Calculated properties

Within r2SCAN, H_{i} in PtHfGe (Pnma, #62) is found to have a binding energy of a single interstitial H atom of -0.61 eV, a ΔV on adding one H atom of 2.8 Å³ and a Δμ_tot of the cell upon incorporation of a single H atom of 0.00 Bohr magnetons.